- Y4Rh3Pt (space group No. 123), +1% biaxial strain in the (110) plane: r2SCAN meta-GGA volume 20.4 Å³ per atom
- C3H6MoN2O6 (space group No. 11): rVV10 hole mass (harmonic mean over directions) 6.366 m_e
- Sc2Pt9Ga (space group No. 123): r2SCAN meta-GGA density 17.14 g/cm³, mean distance to the nearest neighbour 2.780 Å, lattice constant a 3.958 Å, lattice constant c 11.85 Å, mean distance from the Pt site to its 12 nearest neighbours 2.797 Å
- WMo4Ni (space group P3m1): SevenNet-0 (machine-learned potential) lowest optical phonon at the zone centre (negative if imaginary) -26.79 cm⁻¹